First-principles data

crystal & symmetry & theory & remark & result & lab value \\
\hline
CaSnO$_{3}$(0001) (R$\bar{3}$) on top of BiNbO$_{4}$(010) (Pnna) & - & r²SCAN+rVV10 with HSE06 band edges & - & VBM of the film relative to the substrate -0.716 eV; CBM of the film relative to the substrate -0.0533 eV & - \\
CuAl$_{2}$(110) (I4/mcm) grown on RhF$_{3}$(0001) (R$\bar{3}$c) & - & r²SCAN+rVV10 & - & smallest cross-interface atomic separation 1.72 Å; interface dipole potential step ΔV -2.34 eV & - \\
Cu(110) (Fm$\bar{3}$m)/SrNb$_{2}$O$_{6}$(010) (P2$_{1}$/c) & - & r²SCAN+rVV10 with HSE06 band edges & this method failed a lab check: a barrier's change between two metals on one substrate & n-type Schottky barrier height 0.332 eV; p-type Schottky barrier height 4.18 eV & - \\
Ta$_{4}$FeGa & No. 124 & r2SCAN meta-GGA & - & heat of formation -0.16 eV/atom & - \\
scandium disilicate & No. 14 & r2SCAN meta-GGA & - & theoretical density 3.42 g/cm3; energy relative to competing phases -27 meV atom⁻¹; energy of cohesion 6.81 eV/atom & Sc2Si2O7 (C2/m): density = 3.39 g/cm³ \\
Bi$_{2}$Te$_{2}$Se/GaS vdW heterojunction & - & r²SCAN+rVV10 with HSE06 band edges & this method failed a lab check: barrier for holes & VBM of the bottom layer relative to the top layer -1.16 eV & - \\
LaAl$_{0.5}$Lu$_{0.5}$O$_{3}$/Ba$_{0.5}$Sr$_{0.5}$Zr$_{0.75}$Sn$_{0.25}$O$_{3}$ heterojunction, pseudomorphic on SrHf$_{0.75}$Ti$_{0.25}$O$_{3}$(001) & - & a dielectric-dependent hybrid+SOC & this method failed a lab check: barrier for electrons & CBM of the second layer relative to the first layer -1.17 eV & - \\
MgPd(110) (Pm$\bar{3}$m) grown on GeO$_{2}$(110) (P4$_{2}$/mnm) & - & r²SCAN+rVV10 & this method failed a lab check: work of separation & W$_{sep}$ 1.71 J/m² & - \\